DFT results

glassy InGaZnO₄, In atom (bonded to 5 O; 3.46 Å from the defect) at interstitial H (charge -1; as a hydroxyl; nearest metals Zn at 2.6 Å, Zn at 2.7 Å, In at 2.7 Å, Ga at 3.1 Å and Ga at 3.3 Å) / r2SCAN meta-GGA (remark: not checked against measurements; a learned potential made the glass; metals trap two of the electrons, and in HSE06 such forms are almost never as stable as charge +1; includes a lasting rearrangement of the glass; without the cell's charged background, about 0.2 eV higher per unit of positive charge; with the core hole its sign may differ) / initial-state In 1s binding energy relative to the average for indium in the defect-free film: 0.36 eV / initial-state In 1s core-level binding energy shift relative to the same atom in the defect-free structure: 0.13 eV